{"formula": "triclinic ordered Mo0.5W0.5O3", "sg": "P1", "xc": "DFT-LDA", "remark": "doubtful: it includes the strain energy of another functional's geometry", "formation enthalpy [eV/atom]": -2.39}
{"formula": "monoclinic In2ZnSeS3", "sg": "Cm", "xc": "PET-OMat-S (machine-learned potential)", "formation enthalpy [eV/atom]": -0.63}
{"formula": "monoclinic PdRbCsSe2", "sg": "C2/m", "xc": "r2SCAN meta-GGA", "formation enthalpy [eV/atom]": -1.05}
{"formula": "Sc2Nb3C4", "sg": "C2/m", "xc": "DFT (PBEsol)", "formation enthalpy [eV/atom]": -0.72}
{"formula": "monoclinic RhAsP", "sg": "P21", "xc": "r2SCAN meta-GGA", "formation enthalpy [eV/atom]": -0.65}
{"formula": "orthorhombic SnTi3", "sg": "Cmcm", "xc": "rev-vdW-DF2", "remark": "doubtful: it includes the strain energy of another functional's geometry", "formation enthalpy [eV/atom]": -0.24}
{"formula": "monoclinic ordered SrNiSn0.5Si1.25Ge0.25", "sg": "Cm", "xc": "DFT-LDA", "remark": "doubtful: it includes the strain energy of another functional's geometry", "formation enthalpy [eV/atom]": -0.56}
{"formula": "orthorhombic PtCoZr2", "sg": "Pmc21", "xc": "HSE06 hybrid DFT", "formation enthalpy [eV/atom]": -0.64}
{"formula": "tetragonal ZnCaBa", "sg": "P4/mmm", "xc": "N12", "remark": "doubtful: it includes the strain energy of another functional's geometry", "formation enthalpy [eV/atom]": -0.03}
{"formula": "monoclinic SnWF5", "sg": "C2/c", "xc": "DFT-LDA", "remark": "doubtful: it includes the strain energy of another functional's geometry", "formation enthalpy [eV/atom]": -2.09}
{"formula": "monoclinic SbSeCl", "sg": "C2/m", "case": "isolated sheet, number of layers: 1", "xc": "PBEsol+D3(BJ)", "remark": "doubtful: it includes the strain energy of another functional's geometry", "formation enthalpy [eV/atom]": -0.45}
{"formula": "Ag2B2SSe3", "sg": "P1", "xc": "PET-OMAD-S (machine-learned potential)", "formation enthalpy [eV/atom]": -0.13}
{"formula": "Sc2Ti2SiGe", "sg": "Imma", "xc": "revTPSS", "remark": "doubtful: it includes the strain energy of another functional's geometry", "formation enthalpy [eV/atom]": -0.79}
{"formula": "orthorhombic CuLiAu6La8", "sg": "Fmm2", "xc": "r2SCAN meta-GGA", "formation enthalpy [eV/atom]": -0.69}
{"formula": "Ni2Zr2Ge3", "sg": "Cmcm", "xc": "HSE06 hybrid DFT", "remark": "doubtful: it includes the strain energy of another functional's geometry", "formation enthalpy [eV/atom]": -0.70}
{"formula": "LiRhSe2", "sg": "P-3m1", "xc": "PET-MAD-S 1.6 (machine-learned potential)", "formation enthalpy [eV/atom]": -0.87}